{"compound": "non-crystalline Ta₀.₄₂Hf₀.₃₉Al₀.₁₉Ox", "method": "r²SCAN+rVV10", "remark": "a learned potential made the glass; this method failed its lab check; its conductivities tend to be low", "harmonic Allen-Feldman heat conductivity at 300 K [W/(m K)]": 0.741, "thermal diffusivity at 300 K [mm²/s]": 0.312}
{"compound": "non-crystalline Si₀.₆₈Mg₀.₃₂Ox", "method": "r²SCAN+rVV10", "remark": "a learned potential made the glass; this method failed its lab check; its conductivities tend to be low", "harmonic Allen-Feldman heat conductivity at 300 K [W/(m K)]": 1.02, "thermal diffusivity at 300 K [mm²/s]": 0.515}
{"compound": "non-crystalline BCH (atomic ratio B:C:H = 55:28:17, 2.052 g/cm3)", "method": "r²SCAN+rVV10", "remark": "a learned potential made the glass; this method failed its lab check; its conductivities tend to be low", "harmonic Allen-Feldman heat conductivity at 300 K [W/(m K)]": 1.32, "thermal diffusivity at 300 K [mm²/s]": 0.577}
{"compound": "amorphous Ge22Sb13S44Se21", "method": "r²SCAN+rVV10", "remark": "a learned potential made the glass; this method failed its lab check; its conductivities tend to be low", "harmonic Allen-Feldman heat conductivity at 300 K [W/(m K)]": 0.168, "thermal diffusivity at 300 K [mm²/s]": 0.129}
{"compound": "non-crystalline Si₀.₇N₀.₁₃O₀.₀₉H₀.₀₈ (2.172 g/cm3)", "method": "r²SCAN+rVV10", "remark": "a learned potential made the glass; this method failed its lab check; its conductivities tend to be low", "harmonic Allen-Feldman heat conductivity at 300 K [W/(m K)]": 0.611, "thermal diffusivity at 300 K [mm²/s]": 0.369}
{"compound": "non-crystalline tin indium zinc oxide (In/(Sn+In+Zn) = 0.24, Zn/(Sn+In+Zn) = 0.11)", "method": "r²SCAN+rVV10", "remark": "a learned potential made the glass; this method failed its lab check; its conductivities tend to be low", "harmonic Allen-Feldman heat conductivity at 300 K [W/(m K)]": 0.798, "thermal diffusivity at 300 K [mm²/s]": 0.321}
{"compound": "non-crystalline Ta₀.₄₆Ti₀.₃₁Pb₀.₂₃Ox", "method": "r²SCAN+rVV10", "remark": "a learned potential made the glass; this method failed its lab check; its conductivities tend to be low", "harmonic Allen-Feldman heat conductivity at 300 K [W/(m K)]": 0.624, "thermal diffusivity at 300 K [mm²/s]": 0.287}
{"compound": "non-crystalline Te₀.₇₂Ge₀.₂₈", "method": "r²SCAN+rVV10", "remark": "a learned potential made the glass; this method failed its lab check; its conductivities tend to be low", "harmonic Allen-Feldman heat conductivity at 300 K [W/(m K)]": 0.133, "thermal diffusivity at 300 K [mm²/s]": 0.113}